Computed values

formula & symmetry & theory & remark & result \\
\hline
Ta₂SiC & #194 & DFT-r2SCAN & - & first-step mass gain due to Al uptake 3.4 % \\
cubic KZnF₃(110) deposited on orthorhombic BaTiO₃(010), fit 2 & - & r2SCAN+rVV10 with HSE06 band edges & - & valence-band offset (KZnF₃ minus BaTiO₃) -1.67 eV; conduction-band offset (KZnF₃ minus BaTiO₃) 1.20 eV \\
tetragonal TaAs(101)/cubic BAs(111)B contact, fit 3 & - & r2SCAN+rVV10 with HSE06 band edges & this method failed a lab check: a barrier's change between two metals on one substrate & n-type SBH 1.10 eV; p-type SBH 0.650 eV \\
Hf2B3 & Cmcm & DFT-r2SCAN & - & heat of formation -1.0 eV/atom \\
La₂Co₃Si₅ & #72 & DFT-r2SCAN & the magnetic order is undecided & net spin moment 0.0 μ_B/atom \\
cubic RbCl(100) deposited on trigonal SnS₂(0001) & - & r2SCAN+rVV10 with HSE06 band edges & - & valence-band offset (RbCl minus SnS₂) 0.235 eV; conduction-band offset (RbCl minus SnS₂) 4.24 eV \\
cubic BaSe(100)/rhombohedral Y₆WO₁₂(01-12) stack, fit 2 & - & r2SCAN+rVV10 & - & ideal work of separation 0.869 J m⁻²; shortest interatomic distance across the interface 2.55 Å; interface dipole 1.42 eV \\
Fd-3m LaNi2(100) on Fm-3m Ar(100) & - & r2SCAN+rVV10 with HSE06 band edges & this method failed a lab check: a barrier's change between two metals on one substrate & n-type SBH 1.30 eV; p-type SBH 9.11 eV \\